| compound | symmetry | system | functional | remark | calculated bandgap [eV] | experiment |
|---|---|---|---|---|---|---|
| Te4Sb3AsCl4 | Cm | -3% biaxial strain in the (001) plane | rVV10 | - | 0.51 | - |
| ZnPbAs₂ | R3m | on the lattice of ZnSnAs2 | DFT (LDA) | - | 0.00 | - |
| CaZn5O6 | C222 | - | RS-DDH+SOC | - | 3.53 | - |
| ordered Ti₀.₂Zr₀.₈S₀.₆Se₁.₄ | P3m1 | - | HSE12s | - | 0.79 | - |
| BaCaPdCd | R3m | - | DFT-HSE06 | - | 0.00 | - |
| Au₄Cd₂Sn₃BiSb₂ | I-42m | - | optB86b-vdW | - | 0.00 | - |
| VPd₂Au | P4/mmm | - | vdW-DF3-opt1 | - | 0.00 | - |
| Hf₃SeS | Cmcm | - | DFT-HSE06 | - | 0.00 | - |
| KAg₃HfSe₄ | P-43m | - | GW (G0W0 from HSE06) | - | 2.51 | - |
| L10 CrPt | - | - | r2SCAN+SOC | - | 0.00 | - |
| Cs₂NiO₂ | I4/mmm | - | DFT-PBEsol | - | 1.05 | - |
| germanium monosulfide (GeS) | P3m1 | +2% biaxial strain in the (0001) plane | HSE12s | - | 0.88 | unstrained GeS (Pnma): band gap 1.65 eV |
| phosphorus (P) | Amm2 | +1% biaxial strain in the (001) plane | r2SCAN+D3(BJ) | - | 1.09 | unstrained P (black phosphorus, Cmce): band gap 0.3 eV (direct) |
| V₂W | I4/mmm | - | TM | - | 0.00 | - |
| Mg₂NiO₃ | Immm | - | PBE0-1/3 | - | 7.24 | - |
| MgCd2ZnSe4 | R3m | - | DFT (LDA) | - | 0.58 | - |
| NaCl-type thallium bromide | - | - | r2SCAN+rVV10 | - | 2.32 | TlBr (CsCl type, Pm-3m): band gap 2.68 eV |
| NiCuIn₄ | P4/mmm | - | DFT-HSE06 | - | 0.00 | - |
| ordered In₀.₅Ga₀.₅Sb₀.₇₅As₀.₂₅ | P3m1 | -1.5% biaxial strain in the (0001) plane | MS-PBEl | - | 0.00 | - |
| ScPd₂Ag | P4/mmm | - | HISS | - | 0.00 | - |
| ordered BeSn₀.₅Si₀.₅As₂ | I-4 | +1.6% biaxial strain in the (110) plane | HISS | - | 1.55 | - |
| TiNbCo6 | P4/mmm | - | r2SCAN+rVV10 | doubtful | 0.00 | - |
| ordered Mg₀.₅Cd₀.₅S | P4/mmm | on the lattice of MgCdSe2 | DFT-HSE06 | - | 1.20 | - |
| Hf4C3N | Pm-3m | - | DFT-r2SCAN | - | 0.00 | - |
| WNi₃ | P6₃/mmc | - | DFT-HSE06 | - | 0.00 | - |
| ordered Cs₀.₇₅Rb₁.₂₅Te | Pm | - | DFT-HSE06 | - | 2.44 | - |
| CsPN₂ | Fd-3m | - | DFT-HSE06 | - | 4.27 | - |
| YLuVAsO₈ | I-4m2 | - | DFT-HSE06 | - | 5.05 | - |
| HgBiAs | P3m1 | - | DFT-HSE06 | - | 0.00 | - |
| Pb₂CdS₃ | Cmcm | - | DFT-r2SCAN | - | 0.76 | - |
| Al₃PSb₂ | Imm2 | +1.5% biaxial strain in the (001) plane | DFT-r2SCAN | - | 1.14 | - |
| cesium hexabromotungstate(V) (CsWBr₆) | R-3m | +3% biaxial strain in the (0001) plane | DFT-r2SCAN | - | 0.00 | - |